Within r²SCAN, the (113) surface of Ti2SnO5 in Cmcm is found to have a surface formation energy of 0.31 J m-2.
The (112) surface of Zn4Sb2Te3 in P-4m2 was studied in r2SCAN+rVV10, where its surface formation energy equals 0.49 J m-2.
the Hf$_3$O (01$\bar{1}$2) surface in R$\bar{3}$c was studied in r²SCAN, where its surface formation energy equals 2.22 J m-2.
the spinel MgSc$_2$S$_4$ (310) surface was studied in r²SCAN, where its surface formation energy equals 0.78 J m-2.
Within r²SCAN, the Al$_3$SiS$_6$ (10$\bar{1}$2) surface in P$\bar{6}$ is found to have a surface formation energy of 0.31 J m-2.
Within r²SCAN, the V$_2$Mn$_5$Co$_2$Al$_3$ (112) surface in I$\bar{4}$m2 is found to have a surface formation energy of 2.25 J m-2.
the Ta$_{13}$Nb$_2$ (111) surface in P4$_2$/mnm was studied in GGA-PBEsol, where its surface formation energy equals 2.80 J m-2.
the HgCd$_2$SeS$_2$ (100) surface in Cmc2$_1$ was studied in r2SCAN+rVV10, where its surface formation energy equals 0.39 J m-2.
Within r²SCAN, the (11-21) surface of AlB2-type LuB2 in P6/mmm is found to have a surface formation energy of 2.51 J m-2.
the KBa$_3$AgHgSb$_2$ (101) surface in Pmm2 was studied in r²SCAN, where its surface formation energy equals 0.37 J m-2.
the Ge$_2$Te$_3$ (11$\bar{2}$6) surface in R$\bar{3}$m was studied in r²SCAN, where its surface formation energy equals 0.19 J m-2.
the Na$_4$AgAlTe$_4$ (001) surface in Pbca was studied in r2SCAN+rVV10, where its surface formation energy equals 0.35 J m-2.
Within r2SCAN+rVV10, the SbI$_4$ (100) surface in P$\bar{4}$3m is found to have a surface formation energy of 0.09 J m-2.
The (0001) surface of Pb3Bi3InTe8 in R-3m was studied in r2SCAN+rVV10, where its surface formation energy equals 0.30 J m-2.
the rock salt AlN (100) surface was studied in r²SCAN, where its surface formation energy equals 1.54 J m-2.
The (10-1) surface of ZrTiO4 in P21 was studied in r2SCAN+rVV10, where its surface formation energy equals 1.38 J m-2.